Simulation summary

compound & space group & system & theory & remark & result \\
\hline
MnCN$_2$ & R-3m & As on the N site (As$_\text{N}$), 1-in-16 replacement & PBEsol+DMFT & - & largest local d moment surviving at long times in the paramagnet 4.792 μ_B; max. instantaneous d moment 4.814 μ_B \\
CuCdHgAlS4 & I-4 & - & PBEsol & - & B$_0$ 74 GPa \\
In$_2$Ag$_4$Au$_3$ & C2/m & (100) face, 8.8 Å thick & PBEsol & - & electron work function 4.3 eV \\
ReTe$_2$ & P-1 & sheet, 2-layer & HSE12 & - & theoretical band gap E$_g$ 1.4 eV \\
ZnCa$_3$O$_4$ & Pmn2$_1$ & neutral O vacancy defect (v$_\text{O}$) (site 2 of 3), 32-site supercell, all Δμ = 0 relative to the elemental phases & MACE-MPA-0 (machine-learned potential) & - & E$_{form}$ 5.1 eV \\
Al$_2$CuAg$_3$ & P4mm & (110) face, 6.4 Å thick & HSE06 & - & density of electronic states g(E) within roughly 0.2 eV on either side of the Fermi level 0.271 states/eV per atom \\
Mo3VS3Se5 & P3m1 & Al substituting for Mo (site 1 of 3), 1 in 9 & r²SCAN+rVV10 & - & substitution energy 2.8 eV \\
In$_3$NP$_2$ & Imm2 & (100) face, 7.9 Å thick & HSE06 & doubtful: it includes the strain energy of another functional's geometry & surface energy γ 0.7 J/m^2 \\
GaNbF$_6$ & Fm-3m & - & PBEsol & without LO-TO splitting & ω$_{max}$(Γ) 658 1/cm \\
PtCo3Rh2Al6 & Amm2 & - & HSE06 & doubtful: it includes the strain energy of another functional's geometry & enthalpy of mixing ΔH$_{mix}$ from the Cmmm end members PtCo$_5$Al$_6$ and PtRh$_5$Al$_6$ -39.08 meV per atom \\
YSeO$_3$F & P2$_1$/c & - & HSE06 & - & theoretical largest eigenvalue gap in the neighborhood of the Fermi level 5.904 eV; theoretical ε(lowest unoccupied) − ε(highest occupied) 5.904 eV \\
MnOF$_2$ & P2$_1$/c & (010) face, 9.8 Å thick & PBEsol & - & E$_{vac}$ − E$_{CBM}$ 5.8 eV \\
Ga$_3$B$_5$N$_4$As$_4$ & Cm & neutral As-on-Ga antisite (As$_\text{Ga}$) (next to 2 N), 32-site supercell, all Δμ = 0 relative to the elemental phases & r²SCAN & doubtful & E$_{form}$ 1.8 eV \\
Ga$_4$CdO$_7$ & C2/c & - & PBEsol & - & E$_{form}$ -1.8 eV atom⁻¹ \\
AgHS & C2/m & neutral H vacancy, 24-atom cell, from the pure elements & SCAN & doubtful: it includes the strain energy of another functional's geometry & E$_{form}$ 1.0 eV \\
Sc$_2$GeS & R-3m & Cl on the S site (Cl$_\text{S}$), 1-in-7 replacement & r²SCAN+rVV10 & - & density of electronic states g(E) within roughly 0.4 eV on either side of the Fermi level 0.227 states/eV per atom \\